Simulation summary

crystal	symmetry	case	method	remark	result
aqueous reaction of OH⁻ with the borosilicate glass model cluster SiF3-OB(OH)3⁻ to break the Si-O bond	-	microsolvated by 3 extra waters, 1 mol/L etchant, associative route	PBE0-D3(BJ)/SMD//B3LYP-D4	this method missed its lab check; the change with temperature is unreliable; continuum solvation is poor at so high a charge	log₁₀(k_TST/s⁻¹) per bond (80 °C, [etchant] = 1 M) 3.7
NH2/NH-terminated amorphous Si3N4 (4.3 NH2/nm², 4.3 NH/nm²)	-	reaction N-H* + Si2Cl6 → N-SiCl3* + SiHCl3, surface cell area 1.16 nm²	r2SCAN+rVV10	this method missed its lab check on barriers; a higher saddle may lie on the way; its edge-sharing tetrahedra may be unusually reactive; one patch of a glass that a learned potential made; the slab has a lower form	saddle-point energy relative to the isolated reactants -0.37 eV
pair of neutral S and Sn atoms in vacuum	-	lowest-energy electronic solution found, head-on encounter, energy as E_CM	scalar-relativistic PBE0	not checked against measurements	internuclear separation at closest approach for E = 1 eV 1.709 Å; internuclear separation at closest approach for E = 3 eV 1.657 Å; internuclear separation at closest approach for E = 10 eV 1.530 Å; internuclear separation at closest approach for E = 30 eV 1.334 Å; internuclear separation at closest approach for E = 100 eV 1.052 Å; internuclear separation at closest approach for E = 300 eV 0.808 Å
4H-SiC	P63mc	Ta on Si's site, on the quasi-cubic site of Si, net spin 1 μB at charge 0 and 2 μB at charge -1	r2SCAN	one charge would lose its carrier to a band; such values missed their lab check	PL band width W(0 K) for hole capture by the -1 state 0.30 eV
am-HfO2 with a surface OH concentration of 6.7 per nm²	-	C atom (bonded to H and 2 C; one of 5 alike) of intact adsorbed benzaldehyde, adsorbed at a surface density of 0.84 × 10¹⁴ per cm²	r2SCAN ΔSCF on r2SCAN+rVV10 geometries	its lab check passed, but had no case like this; one small patch, and a learned potential made the glass; less sure, as electrons probably drifted into a level that the hole pulls down	C 1s binding energy (referenced to the vacuum level of the adsorbate-free surface, calibrated to one measured line) 290.00 eV
SiHCl3 + CH3OH → SiHCl2OCH3 + HCl (gas-phase protonolysis)	-	-	ωB97M-V//ωB97X-D3(BJ)	-	H(products) − H(reactants) at 298 K -27.5 kJ mol⁻¹; reaction Gibbs free energy (T = 100 °C, p = 1 bar) -22.9 kJ mol⁻¹; reaction Gibbs free energy (T = 200 °C, p = 1 bar) -21.4 kJ mol⁻¹; reaction Gibbs free energy (T = 300 °C, p = 1 bar) -19.8 kJ mol⁻¹; reaction Gibbs free energy (T = 400 °C, p = 1 bar) -18.3 kJ mol⁻¹
V_O defect in the interface region of a-HfO2 on a-In3GaZn2O8	-	5.1 Å into the amorphous HfO2 from interface 1, total charge +1, reaction: H in the O vacancy → the vacancy + H on a nearby anion	r2SCAN	one path at one site in one model; may include a change elsewhere in the stack; a lower spin state wasn't relaxed; not checked against measurements	energy barrier from the initial state to the transition state 2.63 eV
the gas-phase dissociation AlF(OH)2 → Al(OH)2 + F	-	-	PBE0-D3(BJ)//ωB97X-D3(BJ)	not checked against measurements	bond dissociation energy at 0 K 6.47 eV
CoCl2(10-14)	-	reaction Co(hfac)* + Cl* → Co vacancy + CoCl(hfac)(g) at a top Co atom (originally bonded to 5 Cl), 1.49 nm² cell	r2SCAN+rVV10	not checked against measurements	desorption energy (E_des) of the etch product 2.11 eV
beta-Ga2O3	C2/m	vacancy of O, charge +1, spin 1/2, on the O site with 3 Ga at a mean 1.91 Å, about Cs symmetry, nucleus: Ga with 5 O at 1.90 to 2.03 Å, 3.49 Å from the atom with the most spin, mean of 2 alike	r2SCAN on HSE06 geometries	this charge is never the stable one; the isotropic part lacks core polarization; in a test radical the isotropic part was over 25% off the all-electron value	isotropic hf interaction constant a of ⁶⁹Ga 103 MHz; ⁶⁹Ga anisotropic hyperfine parameter b (A∥ = a + 2b) 7.08 MHz
pair of neutral Sb and Tl atoms in vacuum	-	lowest-energy electronic solution found, head-on encounter, energy as E_CM	scalar-relativistic MP2	not checked against measurements	internuclear separation at closest approach for E = 300 eV 1.039 Å
gaseous CH3OCO	-	-	ωB97M-V//ωB97X-D3(BJ)	not checked against measurements	adiabatic electron affinity E_ea 1.37 eV
hydroxylated alpha-Al2O3 (0001) surface with 15.3 bridging OH groups per square nanometre	-	reaction O-H* + O-Co(C5H5)* → (O)2Co* + CpH (later ligand exchange; following O-H* + CoCp2 → O-Co(C5H5)* + CpH; the grafted Co is bonded to one O and two OH of the surface), 1.37 nm² supercell	rev-vdW-DF2//r2SCAN+rVV10	not checked against measurements; its electronic state is in doubt; the initial surface has a lower form; the reference surface isn't in its lowest form; the surface rearranged as it relaxed	reaction energy to the separated products 2.59 eV; ΔE_r at the best site identified, products at infinite separation 2.06 eV; energy of reaction to the adsorbed products (desorption not included) 0.96 eV
oxygen-vacancy–sulfur complex near the interface of an amorphous Al2O3 film on amorphous InGaZnO4	-	d_int = 0.7 Å (in a-InGaZnO4, from interface #2)	TASK	one site in one model; a metastable level in HSE06; the glass itself may hold the carrier; a nearby site is lower; a lower state of another sort isn't counted; includes a wider rearrangement of the stack; an unsure charge correction; the same calculation in HSE06 missed its lab check	defect level (+3/+2) above E_V of a-InGaZnO4 0.42 eV
self-trapped holes (a peroxide at charge +2) in amorphous In-Ga oxide (In:Ga = 2:1)	-	charge +2, as a peroxide ion, with O bonded to In at 2.18 Å, In at 2.18 Å, and O bonded to Ga at 1.90 Å, In at 2.26 Å	r2SCAN	a learned potential made the glass	d(O–O) 1.474 Å; highest harmonic vibrational frequency of the defect atoms (host fixed) 891 cm^-1; average partial charge of that oxygen from Bader analysis -0.70 e
transition state of the gas-phase reaction Al(CH3CH(CH3)O)(CH3)2 + SiH(NH2)3 → AlH(CH3CH(CH3)O)(CH3) + Si(CH3)(NH2)3	-	singlet path; second reactant: a molecular model of a hydride on nitride; surface modeled: silicon nitride	ωB97X-D3(BJ)	another of the model's groups binds in the highest saddle, which may lie too low	incipient Si–C bond distance 1.97 Å; Mayer bond order of the developing silicon–carbon bond 0.93
Σ5 (210)[001] symmetric tilt grain boundary in diamond-cubic Si	-	-	r2SCAN	-	closest Si-Si contact distance 2.32 Å
organosilicate glass (SiCOH) with 25% of its bridges as Si-CH2-Si (Si32C16O48H32 model)	-	reaction Si-O + HF → Si-F + H-O of one molecule with one Si-O bond, in the cleavage product of one 1.62 Å bond selected for a low saddle-point energy, between the attacked Si (bonded to 3 O, 1 C) and the leaving O (bonded to 2 Si, bond angle 127°)	r2SCAN+rVV10	the glass is a bond-switching model; the attacked bond doesn't fully break	Bader charge on Si at the site of attack 3.17 e; QTAIM charge of the leaving O atom -1.54 e; Bader charge of the fluorine from the molecule -0.87 e; q_Bader(transferred H) 0.68 e
gas-phase reaction TiCl2(NMe2)2 → TiCl2(NMe2) + NMe2	-	-	r2SCAN-D4//PBE0-D3(BJ)	not checked against measurements	reaction enthalpy for bond cleavage at 298 K 311.8 kJ mol⁻¹
In	I4/mmm, No. 139	body-centred tetragonal structure, in tension along [001], other stresses relaxed	r2SCAN	in r2SCAN the structure is unstable, or nearly so, even before it's strained	[100] lateral strain at a longitudinal tensile strain of 1% -0.4 %; [100] lateral strain at a longitudinal tensile strain of 2.5% -1.0 %; [100] lateral strain at a longitudinal tensile strain of 5% -1.9 %; [100] lateral strain at a longitudinal tensile strain of 7.5% -2.7 %; [100] lateral strain at a longitudinal tensile strain of 10% -3.4 %; [100] lateral strain at a longitudinal tensile strain of 12.5% -4.0 %
vapor-phase elimination of atomic Cl from PtCl3 to give PtCl2	-	-	ωB97M-V//ωB97X-D3(BJ)	not checked against measurements	bond dissociation energy at 0 K 1.83 eV
dried a-SiO2 with strained, exposed Si atoms and 1.4 free OH groups per nm²	-	C atom (bonded to 2 O and C) of intact adsorbed acetic acid, adsorbed at a surface density of 0.69 × 10¹⁴ per cm²	r2SCAN+rVV10	one small patch, and a learned potential made the glass; the surface is metastable, as it has a lower form; at best metastable, as a reacted form is lower	shortest C–O bond length 1.27 Å; longest C–O bond 1.28 Å; bond length d(C-C) 1.48 Å; vertical distance above the highest heavy atom of the adsorbate-free surface 0.8 Å
reaction Ru(cyclo[C(CHCH3)CHCHCHCH])* → Ru* + cyclo[C(CHCH3)CHCHCHCH]* on Al-terminated RuAl(100) precovered with 7.4 Al per nm²	-	supercell area of 1.07 nm²	RPBE//rev-vdW-DF2	an adsorbed state may be short-lived; a lower path, on which other bonds change too, may exist; only an estimate, as no saddle converged	E_a of the reverse step, with the products adsorbed apart as the reference 0.64 eV
sublimation Zn2(C6H19N4Si)2(Et)2(s) → Zn2(C6H19N4Si)2(Et)2(g) (C6H19N4Si has SMILES CN(C)[Si]([NH-])(N(C)C)N(C)C)	-	crystalline molecular solid, P21/c symmetry, primitive-cell Z = 2	r2SCAN-D4//rev-vdW-DF2	the same calculation in rev-vdW-DF2 missed its lab check on differences between like compounds	vibrationless sublimation energy Δ_subE at 0 K 148.5 kJ mol⁻¹; latent heat of sublimation at 298 K, estimated by subtracting 2RT from the static energy 143.6 kJ mol⁻¹; D4 term of the sublimation energy excluding zero-point and thermal effects 98.7 kJ mol⁻¹